- MnCo2NiAl4 in Pmmm, #47, P4/mmm ordering: DFT-PBEsol density of electronic states g(E) within roughly 0.4 eV on either side of the Fermi level 0.557 states/eV per atom, spin polarisation of the electronic states near the Fermi level -24.22 %, largest atomic spin magnetic moment 1.362 μ_B, relative energy vs. Pmmm ordering 9.955 meV/atom
- W2MoSe9 in P-3m1, #164: DFT-r2SCAN density of electronic states g(E) within roughly 0.4 eV on either side of the Fermi level 0.720 states/eV per atom
- Mn3PtNi8 in C2/m, #12: DFT-PBEsol density of electronic states g(E) within roughly 0.4 eV on either side of the Fermi level 0.987 states/eV per atom, spin polarisation of the electronic states near the Fermi level 12.74 %, largest atomic spin magnetic moment 3.054 μ_B
- Nb3WO8 in C2/m, #12, +1.5% axial strain along [010] at fixed cross-section: DFT-PBE (remark: doubtful: the average over energy may be far from the value at the Fermi level itself, and can even change the other way) density of electronic states g(E) within roughly 0.4 eV on either side of the Fermi level 0.486 states/eV per atom
- CoAg2Al in P3m1, #156, without spin polarization: DFT-r2SCAN density of electronic states g(E) within roughly 0.4 eV on either side of the Fermi level 0.683 states/eV per atom
- GaAlNP in Cm, #8: DFT (LDA) density of electronic states g(E) within roughly 0.4 eV on either side of the Fermi level 0.039 states/eV per atom
- NiPtCd2Al8 in P2/m, #10: DFT-r2SCAN density of electronic states g(E) within roughly 0.4 eV on either side of the Fermi level 0.291 states/eV per atom
- MnFePd in I4mm, #107, [001], [100] shear strain component = +3.6%: PW91 density of electronic states g(E) within roughly 0.4 eV on either side of the Fermi level 1.059 states/eV per atom, largest atomic spin magnetic moment 3.084 μ_B